1. ZnCdCaSi2 [I-4m2]: DFT-r2SCAN density of states within about 0.2 eV of the Fermi energy 0.232 states/eV per atom
2. TiZrMg2O6 [R3]: PBEsol+DMFT largest paramagnetic-state d-shell local moment at long times 0.000 μB, largest equal-time local magnetic moment of any d shell 1.158 μB
3. Ni2AgIO6 [R3], ε_biax = +1% in the (0001) plane: PBEsol+DMFT (remark: not the ground state) largest paramagnetic-state d-shell local moment at long times 1.908 μB, largest equal-time local magnetic moment of any d shell 1.936 μB
4. Mg2BaSi2O7 [C2/c], uniaxially strained by -2% along [100]: DFT-r2SCAN distance from Mg to its farthest first-shell neighbor 2.191 Å, mean strain normal to the load axis 0.481 %
5. Ni5ZrSc4 [P4/mmm], strained +3% in shear between [001] and [100]: MS-B86bl density of states within about 0.2 eV of the Fermi energy 0.775 states/eV per atom
6. Cs2RbRhO6 [Fm-3m]: rev-vdW-DF2 E_f -0.9 eV per atom
7. Ag3PO4 [P-43n], +0.75% biaxial strain in the (001) plane: DFT-PBEsol (remark: doubtful: the gap is so narrow that the bands may be crossed or inverted) theoretical minimum direct band gap 0.167 eV
8. Sc2TlRbSe4 [P-6m2]: DFT-r2SCAN E_f -1.7 eV per atom
9. Nb2ZrCaO8 [I-4m2], strained +3% in shear between [110] and [001]: DFT-PBEsol optical absorption threshold at 10 per micron 4.245 eV, reflectance (589 nm) 15.62 %, 589 nm refractive index 2.307, imaginary part of the refractive index at 589 nm 0.000, 193 nm refractive index 2.432, imaginary part of the refractive index at 193 nm 1.365
10. BeZn2Se2Te [P3m1]: DFT-PBEsol E_f -0.6 eV per atom
11. AgC5N6H3 [P21/c], +2.4% uniaxial strain along [001], other dimensions held: DFT-PBEsol theoretical minimum direct band gap 1.617 eV
12. WV2CrN4 [P-6m2]: PET-OMat-S (machine-learned potential) mean atomic volume 9 Å3/atom